First-principles data

With r2SCAN meta-GGA, we obtain for a neutral Pt vacancy (4-fold site) in Ca2TiPt3Si4 in P-4m2 (30-atom cell) a density of states within about 0.4 eV of the Fermi energy of 0.466 states/eV per atom.
Calculations on substitutional Ag on the Pt site in tetragonal BaPtTi in P4/nmm, No. 129 (1 in 8) with r2SCAN meta-GGA yield a density of states within about 0.4 eV of the Fermi energy of 1.087 states/eV per atom.